DFT results

La$_{2}$Si$_{2}$O$_{7}$ (amorphous), one Ar atom
functional: transition-state theory on rev-vdW-DF2 on r2SCAN+rVV10 geometries
remark: not checked against measurements; a learned potential made the glass; uncertain by an order of magnitude or more; a real film may be far more permeable; in some cells one of the path's saddles is unconfirmed, so the barrier may be too low, or what the saddle joins is unconfirmed, or the top is approximate, as no saddle converged
log10 permeability in mol/(m s Pa) at 25 °C (dilute-gas limit, median of 5 cells): -61.4
log10 permeability in mol/(m s Pa) at 200 °C (dilute-gas limit, median of 5 cells): -44.0
log10 permeability in mol/(m s Pa) at 400 °C (dilute-gas limit, median of 5 cells): -35.1
log10 permeability in mol/(m s Pa) at 900 °C (dilute-gas limit, median of 5 cells): -26.1

elementary step HCOOH* → COOH* + H* on N(CH$_{3}$)$_{2}$-covered Mo(321) with 3.6 preadsorbed N(CH$_{3}$)$_{2}$ per nm², 1.11 nm² cell
functional: harmonic transition-state theory on r2SCAN+rVV10//rev-vdW-DF2
remark: the same calculation in rev-vdW-DF2 missed its lab check on clean surfaces' barriers
200 °C forward rate constant, log10(k/s⁻¹): 12.8
300 °C forward rate constant, log10(k/s⁻¹): 12.9
400 °C forward rate constant, log10(k/s⁻¹): 13.0
lg(k$_{rev}$/s⁻¹) at 300 °C, site-normalised, unit coverages: 3.1

HfZrO$_{4}$ (Pc, No. 7), Ta$_{\mathrm{Hf}}$-H$_{\mathrm{i}}$ complex, net spin 0 μB at charge +2 and 1 μB at charge +1
functional: DD-r2SCAN
remark: one charge is never the lowest (negative U); the pair isn't bound at some charges; the host also self-traps holes; such values missed their lab check
vertical emission energy for radiative hole capture at charge state +1: 3.80 eV
Franck-Condon photoionization energy for hole release from charge +2: 5.72 eV

amorphous Ga-Zn oxide (Ga:Zn = 5:1), O atom (bonded to 2 Ga and 2 Zn; to 2 Ga and 1 Zn without the defect; 2.39 Å from the defect) at interstitial H (charge -1; as H on metal; nearest metals Ga at 1.5 Å, Ga at 2.4 Å, Ga at 2.6 Å, Ga at 3.0 Å and Ga at 3.1 Å)
functional: DFT-r2SCAN
remark: not checked against measurements; a learned potential made the glass; usually not the lowest form at this charge; without the cell's charged background, about 0.2 eV higher per unit of positive charge; with the core hole its sign may differ
initial-state O 1s core-level binding energy shift relative to the O average in the defect-free film: -0.30 eV
initial-state oxygen 1s core-electron binding energy minus that of the same atom without the defect: -0.01 eV

gas-phase dissociative ionization e⁻ + FeCpEt(CO)2 → FeCpEt(CO) + CO⁺ + 2 e⁻
functional: ωB97M-V//ωB97X-D3(BJ)
remark: not checked against measurements; a ground state's spin is unsure
thermochemical threshold at 0 K: 15.36 eV

α-Ga2O3 (R-3c) with Si on 3.12% of the Ga sites (1.3×10²¹ cm⁻³), periodic array of neutral dopants, at the undoped r2SCAN lattice, no spin-orbit coupling
functional: LAK on r2SCAN geometries
remark: the same calculation in HSE06 missed its lab check
calculated bandgap shift upon doping, measured between the host-like band edges: -0.066 eV

In-Ga-Zn oxide (amorphous, 2:3:1 metal atomic ratio), Zn atom (bonded to 3 O at 1.83 to 1.94 Å), defect-free, quenched sample 6
functional: HSE06 on r2SCAN geometries
remark: such values missed their lab check; a learned potential made the glass
⁶⁷Zn quadrupole coupling constant (C_Q): 57.9 MHz

In-Ga-Zn oxide (amorphous, 1:4:1 metal atomic ratio), O atom (bonded to 3 Ga; 3.93 Å from the defect) at interstitial H (charge -1; as a hydroxyl; nearest metals Ga at 2.5 Å, Zn at 2.5 Å, Ga at 2.5 Å, Ga at 2.5 Å and Ga at 2.7 Å)
functional: HSE06 on r2SCAN geometries
remark: such values missed their lab check; a learned potential made the glass; metals trap two of the electrons, and in HSE06 such forms are almost never as stable as charge +1; includes a lasting rearrangement of the glass
oxygen-17 quadrupolar coupling C_Q: 5.42 MHz